Computed values

* w-Al0.67Sc0.33N with 6.25% Si and 2.08% compensating vacancies on the cation sublattice, cell and ions relaxed to zero stress, single Al28Sc16Si3N48 SQS cell: HSE06 (remark: the same calculation in r2SCAN+rVV10 missed its lab check) optical dielectric constant normal to the c-axis 4.74, ε∞ (E ∥ c) 4.94
* aqueous cleavage of the B-O bond of B(OH)2-OSi(OH)3 (a cluster model of borosilicate glass) by two HF, 1 M pre-complexed etchant, +3 explicit H2O, associative route: r²SCAN-D4/SMD//B3LYP-D4 (remark: this method missed its lab check) Gibbs free energy change from the separated reactants to the product complex at 25 °C -9.8 kJ/mol
* gas-phase ligand-exchange reaction SiH2Cl2 + Al(CH3)3 → SiH2ClCH3 + Al(CH3)2Cl: ωB97X-D3(BJ) activation entropy at 298 K and 1 bar relative to the separated reactants on the singlet surface -186.8 J/(mol K), ZPVE term in the enthalpy barrier for the singlet channel with respect to infinitely separated reactants 9.3 kJ/mol
* wurtzite GaN [P63mc], S on N's site next to a vacancy of N, charge 0, atom: N with 4 Ga at 1.90 to 1.99 Å, 3.4 Å from the defect: r²SCAN ΔSCF (remark: such values missed their lab check) N 1s core-level binding energy shift from the defect-free crystal -0.53 eV, initial-state N 1s binding-energy shift with respect to the pristine crystal -0.36 eV, final-state term of the N 1s CLS (referenced to the defect-free bulk) -0.17 eV